DFT results

formula; system; theory; bromine-zirconium distance in the transition-state geometry, for the bond that forms [Å]; silicon-fluorine distance in the transition-state geometry, for the bond that forms [Å]; Si-Br separation at the saddle point (bond broken in the reaction) [Å]; F-Zr separation at the saddle point (bond broken in the reaction) [Å]; lower bound for the TS imaginary mode (magnitude) [cm-1]
β-ZrF4(100); ligand transfer F* + SiBr4 → Br* + SiFBr3, which hands Br to a top Zr atom (originally bonded to 6 F), 1.54 nm² cell; r²SCAN+rVV10; 2.79; 1.83; 2.56; 2.12; 32